Simulation summary

Q: What does DFT (PBEsol) give for the (100) surface plane of RbAgGaF6 in C2 (5.7 Å thick film)?
A: The average nearest-neighbor distance is 1.967 Å, the geometric slab thickness excluding atomic radii is 5.035 Å and the closest atom–atom distance is 1.783 Å.